crystal; case; theory; remark; result
gas-phase dissociative electron attachment e⁻ + AlMeBr → AlBr + CH3⁻; -; ωB97M-V//ωB97X-D3(BJ); not checked against measurements; Eth (thermochemical, 0 K) 1.29 eV
NH2 adsorbed on H-terminated Si(100)-(2×1) with one H per dimer atom; molecular adsorbate, areal density 0.85 nm⁻²; r2SCAN+rVV10; "not checked against measurements; at best metastable, as a reacted form is lower in r2SCAN+rVV10; a bond of the surface opens"; adsorption energy, negative when adsorption is favourable -1.69 eV
amorphous HfO2 with 6.7 OH per nm²; 1,3-dimethylimidazol-2-ylidene adsorbed, 1.19 nm² cell; r2SCAN+rVV10; "not checked against measurements; one patch of a glass that a learned potential made"; energy of molecular adsorption, with negative values meaning bound -1.70 eV
the gas-phase dissociation Se(iPr)Cl⁺ → SeCl⁺ + iPr; -; ωB97M-V//ωB97X-D3(BJ); not checked against measurements; dissociation energy at 0 K 3.35 eV
β-Si3N4(0001) with 6.0 NH2 and 6.0 NH per nm²; "surface N atom (bonded to H, N and 2 Si; donating an H bond to N; 1.4 Å below the adsorbate-free surface's top heavy atom) beside reacted XeF2 (split into Xe (with no bond to the surface), F (with no bond to the surface) and F (on Si)), coverage 0.67 per nm²"; PBEsol ΔSCF on r2SCAN+rVV10 geometries; "its lab check passed, but had no case like this; other products may be lower"; "N 1s XPS binding energy referred to the vacuum level of the surface before adsorption and calibrated to a single measured peak 403.80 eV; XPS chemical shift of N 1s from the substrate component 3.25 eV"
bare (010) surface of NiSi (space group Pnma, b < a and b < c); "Cl atom (in Cl2Ga; bonded to Ga) of reacted GaCl3 (split into Cl2Ga (on Ni and Si) and Cl (on Si)), at a coverage of 0.89/nm²"; RPBE ΔSCF on r2SCAN+rVV10 geometries; "its lab check passed, but had no case like this; the thin slab distorts; the surface is metastable, as it has a lower form; other products may be lower"; Cl 2p3/2 core-level binding energy (CLBE, Fermi-level reference, aligned to one measured peak) 197.88 eV
amorphous Al2O3 bearing 7.2 fluorine atoms per square nanometer; N atom (bonded to 2 C and Si, and to Al of the surface) of intact adsorbed SiMe3(NMe2), at a coverage of 0.90/nm²; PBEsol ΔSCF on r2SCAN+rVV10 geometries; "not checked against measurements; one small patch, and a learned potential made the glass; the surface is metastable, as it has a lower form; a bond of the surface opens"; N 1s binding energy shift vs. N bound to 2 C and Si in gas-phase DMATMS 2.32 eV
a-Ta3N5; reaction Ta-N + HF → Ta-F + H-N of one molecule with one Ta-N bond, at one 1.91 Å bond selected for low product energy, attacked Ta coordinated by 4 N, leaving N by 3 Ta, Ta–N–Ta angles of 109° and 133° to the breaking bond; PBE0-D3(BJ) on r2SCAN+rVV10 geometries; "a learned potential made the glass; the molecule splits at another bond first; the attacked bond doesn't fully break"; theoretical Γ-point band gap of the product supercell 2.99 eV
1,2,4-triazole adsorbed on TiN(111), with a full layer of NH in the places of the next N; coverage 1.08 per nm², intact; r2SCAN+rVV10; "not checked against measurements; an idealized termination"; adsorption energy, negative when adsorption is favourable -0.55 eV
Cl substituting for Co at the coincidence interface of Si-terminated CoSi2(111) with bcc Ta(110); one solute atom per 1.22 nm², matched at 5:8 surface cells, rotated by 24.7°, Ta strained by 0.5% and -1.5%; PBEsol; "the same calculation in r2SCAN missed its lab check; an idealized interface, with no sites tried inside the Ta; the conductor would break within itself first"; solute-induced change in the work of separation per solute atom in the Rice-Wang model, solute on the CoSi2 side after fracture (negative = embrittling) -2.61 eV
clean Pt(111) vs. amorphous HfO2 with 6.7 OH/nm²; "initial uptake of MoO2Cl2 after the inhibitor (dimethylamino)trimethylsilane (100 Pa; a full layer wherever it stays), precursor gas at 10 Pa"; transition-state theory on r2SCAN+rVV10 (no better than guessing on published processes); "this method missed its lab check on sticking probabilities; first steps on ideal surfaces, not a film's selectivity; one patch of a glass that a learned potential made; the limits are for a further step that takes 1 s or no time; this approach missed its lab check on selectivity; uptake on Pt(111) may be too high"; "lower bound on log10(r_uptake on Pt(111) / r_uptake on HfO2) at 250 °C -3.3; upper bound on log10 of the uptake-rate ratio, Pt(111) to HfO2, at 250 °C 2.0"
Ruddlesden-Popper-type Sr4Ti3O10 with hafnium substituting for 1 of the titanium atoms in 2 formula units; stress-free C2/m structure, axes of the undistorted Ruddlesden-Popper cell, a ≤ b; PBEsol; the same calculation in r2SCAN+rVV10 missed its lab check; "ω_soft (E ∥ a) 70 cm⁻¹; polar soft-mode frequency ωSM along b 70 cm⁻¹; soft phonon frequency for polarization along c 121 cm⁻¹; soft-mode share of the a-axis lattice permittivity 0.22; proportion of the ionic dielectric response along b arising from the soft phonon 0.26; fractional soft-mode contribution to ε_ion along c 0.23"